Calculated properties

[r²SCAN+rVV10] hydroxylated α-Al2O3(0001) (15.3 bridging OH/nm²), surface O atom (bonded to H and 2 Al, and to Zr of the adsorbate; donating 2 H bonds to O; level with the adsorbate-free surface's top heavy atom; one of 3 alike) beside intact adsorbed Zr(OMe)4, surface coverage 0.73 nm⁻²: d(O–H) = 0.98 Å, smallest bond length d(O–Al) = 1.86 Å, length of the longest oxygen–aluminum bond = 1.98 Å, O–Zr bond length to the adsorbate = 2.43 Å, H-to-acceptor separation in the shortest hydrogen bond donated to oxygen = 2.07 Å
[PBEsol on HSE06 geometries] beta-Si3N4 [P63/m], B on Si's site next to Ti on Si's site, charge 0, spin 1/2, about Cs symmetry, nucleus: Ti with 4 N at 1.86 to 1.96 Å, part of the defect, 1.96 Å from the atom with the most spin: integrated spin magnetization in the atom's Voronoi volume = -0.005 electrons
[DD-RSH-CAM] MgZn3Se4 [P-43m], interstitial P, an ordered alloy (remark: a lower state may be missing; this method missed its lab check): lowest stable net charge = -1 e
[DFT-PBEsol] boron arsenide [F-43m, cubic], strained along the (111) plane normal, no lateral cell relaxation: true axial stress σt under 1.2% tensile strain = 3.97 GPa, true axial stress σt under 3% tensile strain = 9.44 GPa, true axial stress σt under 6% tensile strain = 17.2 GPa, true axial stress σt under 9% tensile strain = 23.1 GPa, true axial stress σt under 12% tensile strain = 27.2 GPa, true axial stress σt under 15% tensile strain = 28.8 GPa
[HSE06-D3(BJ)//r²SCAN+rVV10 with a CCSD(T) cluster correction] otherwise H-covered diamond(110) surface, reaction NH2* → NH* + H* (decomposition of an adsorbed fragment; the group's H moves to a surface C atom that is bonded to its site) at two bonded surface atoms (C-NH2 and bare C), simulation box cross-sectional area: 1.07 nm2 (remark: r2SCAN+rVV10 missed its lab check on barriers): barrier height ΔE‡ = 1.81 eV, reverse barrier height = 1.86 eV
[DD-r²SCAN] wurtzite GaN [P63mc], Be on Ga's site next to Zn on Ga's site, net spin 0 μB at charge 0 and 1 μB at charge -1 (remark: one charge is never the lowest (negative U); one vibration describes it poorly; from an extrapolated curve; such values missed their lab check): mean number of phonons emitted (Huang–Rhys factor) on relaxing in charge state 0 from the charge -1 geometry = 12
[hybrid DFT (HSE06)] calcium fluoride [Fm-3m, cubic], V(F), total magnetic moment 1 μB for q = 0 and 0 μB for q = -1: offset ΔQ of the potential energy curve minima for charge states 0 and -1 = 2.12 amu^½ Å, peak atomic displacement for the 0/-1 charge-state pair = 0.13 Å
[r²SCAN+rVV10] non-crystalline Ta3N5, reaction Ta-N + H2S → Ta-SH + H-N of one molecule with one Ta-N bond, at one 1.94 Å Ta–N bond chosen for a low-energy product, with the attacked Ta bonded to 5 N and the leaving N bonded to 3 Ta at 100° and 102° to the bond, in the product (remark: a learned potential made the glass; other bonds change too; the molecule falls apart with no barrier; the attacked bond doesn't fully break): interatomic distance from the attacked Ta center to the leaving-group N = 2.06 Å, Ta···S separation of the attacked centre and the guest molecule's S = 3.10 Å, S(molecule)–H(transferred) distance = 3.15 Å, d(N_leaving–H_transferred) = 1.02 Å